Within r²SCAN with HSE06 band edges, C on O's site in scheelite-type SrMoO4 [I41/a] (remark: further charges may be stable) is found to have a (+/0) donor level above the valence band of 3.20 eV, a donor ionization energy (+/0) of 2.04 eV, an acceptor ionization energy (0/-) of 3.72 eV, a (0/-) acceptor level below the conduction band of 1.53 eV, a (-/2-) double acceptor level above the valence band of 4.24 eV and a (-/2-) double acceptor level below the conduction band of 1.01 eV.
The (001) surface of CuInSnSe4 [I-4] (ending in 2 Se over CuIn, from the bulk band edges) was studied in r²SCAN+rVV10, where its electron affinity χ equals 4.92 eV.
rhombohedral CaRb$_{4}$Br$_{6}$ (01-12) [R-3c] (terminated by half a layer of Rb over Br, from the bulk band edges) was studied in HSE06, where its electron affinity χ equals 0.16 eV.
The (010) surface of SrGa2Si2O8 [P21/c] (ending in O (out of 3 O) over GaSiO2, 2 O (out of 3 O) and O, from the bulk band edges) was studied in r²SCAN, where its valence band maximum below the vacuum level equals 8.21 eV.
An interstitial H atom in natrotantite (Ta$_{4}$Na$_{2}$O$_{11}$) was studied in DD-RSH-CAM, where its (+/-) transition level above the valence band equals 5.07 eV and its (+/-) transition level below the conduction band equals 1.13 eV.
Within r²SCAN, the (001) surface of Cr2As [P4/nmm] (ending in Cr over As) is found to have a surface energy of 0.83 J/m^2.
Within r²SCAN with HSE06 band edges, Mg at the Y position in YAB (YAl$_{3}$B$_{4}$O$_{12}$) (remark: further charges may be stable) is found to have a free-to-bound emission linewidth at room temperature (electron capture in charge state 0) of 0.88 eV.
Within r²SCAN with HSE06 band edges, La at the Ba position in tetragonal Sn$_{3}$Ba$_{4}$O$_{10}$ [I4/mmm] (atomic position 4e: 0, 0, 0.3) is found to have a (+/0) donor level above the valence band of 3.11 eV and a donor ionization energy (+/0) of 0.01 eV.
O at the C position complexed with Al at the Si position in 4H-SiC was studied in r²SCAN, where its ΔE relative to the closest pair (lowest found, q = +1, d = 3.61 Å) equals 1.01 eV.
A neutral Zr vacancy in tetragonal PdMnZr$_{2}$ [P4/mmm] (Zr-rich limit) was studied in r²SCAN, where its formation energy equals 2.12 eV.
Within r²SCAN, the (001) surface of Sr2Cu2ZnO2S2 [I4/mmm] (ending in half a plane of S over 2 Cu, from the bulk band edges) is found to have an electron affinity χ of 4.85 eV.
Within r²SCAN, orthorhombic AlSiP$_{3}$ [Pnma] is found to have an E$_{form}$ of -0.38 eV/atom.
N at the O position complexed with In at the Ga position in monoclinic Ga$_{2}$O$_{3}$ was studied in HSE06 (remark: In_Ga–N_O(+5) can rearrange into a lower defect; the host may rearrange around In_Ga–N_O(+5); In_Ga–N_O(+5) may not be converged), where its E$_{bind}$ (positive means attraction) for (In$_\text{Ga}$-N$_\text{O}$)$^{5+}$ from In$_\text{Ga}^{0}$ + N$_\text{O}^{4+}$ + h⁺ equals -1.51 eV.
Within r²SCAN with HSE06 band edges, K at the Ba position in triclinic BaSi$_{7}$P$_{10}$ [P1] (remark: further charges may be stable) is found to have an acceptor ionization energy (0/-) of 0.36 eV and a (0/-) acceptor level below the conduction band of 1.02 eV.
N at the O position in double perovskite TaScSr$_{2}$O$_{6}$ [P2$_{1}$/c] (atomic position 4e: 0.32, 0.23, 0.03) was studied in HSE06, where its (3+/2+) triple donor level above the valence band equals 0.93 eV, its (3+/2+) triple donor level below the conduction band equals 4.17 eV, its (2+/0) transition level above the valence band equals 1.78 eV, its (2+/0) transition level below the conduction band equals 3.31 eV, its acceptor ionization energy (0/-) equals 1.94 eV and its (0/-) acceptor level below the conduction band equals 3.16 eV.
Y at the Al position in alpha-Al$_{2}$O$_{3}$ was studied in PBE0, where its (+/0) donor level above the valence band equals 0.79 eV.
Within r²SCAN with HSE06 band edges, F at the O position in orthorhombic Ra$_{2}$B$_{5}$O$_{9}$I [Pnn2] (4c site (0.06, 0.28, 0.42), most favorable growth conditions for this defect) is found to have a formation energy with the Fermi level at midgap of 1.64 eV.
A Pd vacancy in monoclinic PdZnLa$_{2}$O$_{6}$ [P2$_{1}$/c] (at the chemical potentials of the host's decomposition phases) was studied in r²SCAN with HSE06 band edges (remark: further charges may be stable), where its formation energy with the Fermi level at midgap equals 5.05 eV.
Within r²SCAN, the (001) surface of Sr6Y2Al4O15 [C2] (ending in half a plane of Sr over O, from the bulk band edges) is found to have an electron affinity χ of -0.85 eV.
Cl on O's site in Ba3W2O9 [R-3c] (site 18e at 0.85 0 0.25) was studied in r²SCAN with HSE06 band edges (remark: further charges may be stable), where its (+/0) donor level above the valence band equals 3.91 eV and its donor ionization energy (+/0) equals 1.10 eV.
A neutral Sr vacancy in hexagonal GaSr$_{6}$N$_{5}$ [P6$_{3}$/mcm] (Sr-rich limit) was studied in r²SCAN, where its formation energy equals 4.10 eV.
An interstitial H atom complexed with a Zr vacancy in m-ZrO$_{2}$ was studied in HSE06 (remark: the host may rearrange around v_Zr–H_i(0)), where its (0/3-) transition level above the valence band equals 1.77 eV and its (0/3-) transition level below the conduction band equals 3.43 eV.
Ni at the Sn position in cassiterite (SnO$_{2}$) was studied in r²SCAN with HSE06 band edges, where its zero-phonon line (ZPL) for hole capture at q = -1 equals 1.99 eV, its lattice relaxation energy for hole capture by the -1 charge state equals 0.65 eV, its avg. phonon energy (h⁺ capture at q = -1) equals 64 meV, its lower-bound Huang-Rhys factor for capture of a hole by the defect with charge -1 equals 10.3, its ΔE$_{b}$ (classical, nonradiative hole capture, q = -1) equals 0.68 eV and its peak photon energy emitted if hole capture by the -1 charge state is radiative equals 1.33 eV.
Within r²SCAN with HSE06 band edges, an interstitial H atom in rhombohedral Pt$_{2}$RbS$_{3}$ [R-3m] (under the most favorable growth conditions for the defect) is found to have an E$_{f}$(q = +1, E$_{F}$ = E$_{VBM}$) of 0.30 eV, an E$_{f}$(q = 0, E$_{F}$ = E$_{VBM}$) of 1.43 eV and an E$_{f}$(q = -1, E$_{F}$ = E$_{VBM}$) of 3.12 eV.